{"formula": "cadmium monosulfide", "sg": "P63mc, #186", "xc": "r2SCAN+rVV10", "me* (DOS) [mₑ]": 0.16, "CB effective density of states at 300 K [per cm³]": 1.6e+18, "energy distance from the lowest conduction band to the next [eV]": 0.79, "hole effective mass [mₑ]": 1.2, "density of states effective mass of holes [mₑ]": 2.1, "effective DOS Nv (T = 300 K) [per cm³]": 7.4e+19, "measured": "CdS (wurtzite, zincblende): hole mass = 0.8 m_e (300 K)"}